Na2GaI3 (space group Immm), Br substituting for I (site 2 of 2), 1 in 27 / PET-OMat-S (machine-learned potential) / energy of substitution -0.49 eV